{"formula": "O3SnZr", "sg": "No. 221", "xc": "DFT (PBEsol)", "stiffness matrix element C44 [GPa]": 57.77, "νH": 0.303, "longitudinal sound velocity vl (polycrystalline) [km s⁻¹]": 6.708, "S-wave velocity of the polycrystalline material [km s⁻¹]": 3.563, "Debye temperature ΘD from the average sound velocity [K]": 491.1}